Calculated properties

Calculations on potassium lithium sulfate in P31c with r²SCAN yield an elastic stiffness constant C11 of 50.3 GPa, an elastic stiffness constant C12 of 38.6 GPa, an elastic stiffness constant C13 of 24.4 GPa, an elastic stiffness constant C33 of 84.6 GPa, an elastic stiffness constant C44 of 23.4 GPa and an elastic stiffness constant C15 of 5.9 GPa.

With r²SCAN, we obtain for Tb3WO6(BO3) in P6_3 an elastic stiffness constant C11 of 235 GPa, an elastic stiffness constant C12 of 96.2 GPa, an elastic stiffness constant C13 of 90.2 GPa, an elastic stiffness constant C33 of 250 GPa and an elastic stiffness constant C44 of 60.7 GPa.

With r2SCAN+U and HSE06, we obtain for MgCr5S8 in I-4m2 an elastic stiffness constant C11 of 148 GPa, an elastic stiffness constant C12 of 67.4 GPa, an elastic stiffness constant C13 of 69.4 GPa, an elastic stiffness constant C33 of 85.4 GPa, an elastic stiffness constant C44 of 41.8 GPa and an elastic stiffness constant C66 of 36.5 GPa.

Calculations on CoMnO4 in Pmc2_1 with r2SCAN+U+rVV10 and HSE06 yield an elastic stiffness constant C11 of 356 GPa, an elastic stiffness constant C12 of 83.9 GPa, an elastic stiffness constant C13 of 21.8 GPa, an elastic stiffness constant C22 of 346 GPa, an elastic stiffness constant C23 of 20.9 GPa and an elastic stiffness constant C33 of 48.3 GPa.

Calculations on cristobalite-type boron phosphate in I-4 with r²SCAN yield an elastic stiffness constant C16 of 0.1 GPa.

Calculations on Zr2Pt2GaSb in I-42d with r²SCAN yield an elastic stiffness constant C11 of 218 GPa, an elastic stiffness constant C12 of 112 GPa, an elastic stiffness constant C13 of 111 GPa, an elastic stiffness constant C33 of 215 GPa, an elastic stiffness constant C44 of 74.4 GPa and an elastic stiffness constant C66 of 74.4 GPa.

With r2SCAN+rVV10 and r2SCAN, we obtain for AgGaSnS4 in I-4 an elastic stiffness constant C16 of -0.2 GPa.

With r²SCAN, we obtain for Al10Ge2O19 in Cmc2_1 an elastic stiffness constant C44 of 72.2 GPa, an elastic stiffness constant C55 of 95.5 GPa and an elastic stiffness constant C66 of 67.7 GPa.

With r2SCAN+rVV10 and HSE06, we obtain for C13H14Cl2CoN2 in Imm2 an elastic stiffness constant C11 of 22.9 GPa, an elastic stiffness constant C12 of 6.3 GPa, an elastic stiffness constant C13 of 6.6 GPa, an elastic stiffness constant C22 of 42.6 GPa, an elastic stiffness constant C23 of 18.1 GPa and an elastic stiffness constant C33 of 26.3 GPa.

With r²SCAN, we obtain for Ho3GaO6 in Cmc2_1 an elastic stiffness constant C44 of 63.8 GPa, an elastic stiffness constant C55 of 56.0 GPa and an elastic stiffness constant C66 of 54.3 GPa.

Calculations on ZnTiNb2O8 in P2 with r²SCAN yield an elastic stiffness constant C46 of -0.4 GPa.

Calculations on zinc aluminum selenide in I-4 with r²SCAN yield an elastic stiffness constant C11 of 65.9 GPa, an elastic stiffness constant C12 of 31.1 GPa, an elastic stiffness constant C13 of 35.1 GPa, an elastic stiffness constant C33 of 70.1 GPa, an elastic stiffness constant C44 of 38.6 GPa and an elastic stiffness constant C66 of 37.3 GPa.

Calculations on Cu2Ga2Se3S in C2 with r²SCAN yield an elastic stiffness constant C44 of 45.5 GPa, an elastic stiffness constant C55 of 29.9 GPa, an elastic stiffness constant C66 of 47.7 GPa, an elastic stiffness constant C15 of -11.6 GPa, an elastic stiffness constant C25 of 0.7 GPa and an elastic stiffness constant C35 of 12.3 GPa.

Calculations on Ag3SiF7 in Cm with r²SCAN yield an elastic stiffness constant C11 of 43.5 GPa, an elastic stiffness constant C12 of 30.5 GPa, an elastic stiffness constant C13 of 47.8 GPa, an elastic stiffness constant C22 of 64.2 GPa, an elastic stiffness constant C23 of 51.1 GPa and an elastic stiffness constant C33 of 77.8 GPa.

With r²SCAN, we obtain for half-Heusler YAuSn an elastic stiffness constant C11 of 144 GPa, an elastic stiffness constant C12 of 62.0 GPa and an elastic stiffness constant C44 of 49.9 GPa.

With r²SCAN, we obtain for Sr2Al2GeO7 in P2_1 an elastic stiffness constant C11 of 155 GPa, an elastic stiffness constant C12 of 58.3 GPa, an elastic stiffness constant C13 of 57.5 GPa, an elastic stiffness constant C22 of 186 GPa, an elastic stiffness constant C23 of 74.6 GPa and an elastic stiffness constant C33 of 184 GPa.